Simulation summary

PBEsol gives Ag2CdSnSTe3 (Cm) (-3% uniaxial strain along [010], other dimensions held) (remark: doubtful: the gap is so narrow that the bands may be crossed or inverted) a computed bandgap energy of 0.04 eV.

HSE06 gives InTiHf3 (Imm2, No. 44) a computed bandgap energy of 0.00 eV.

HSE06 gives InKSTe (Cc, No. 9) (in the AgInSTe lattice) a computed bandgap energy of 2.15 eV.

r2SCAN predicts that Pb2Ge2STe3 (R3m) (+1.2% biaxial strain in the (0001) plane) has a computed bandgap energy of 1.03 eV.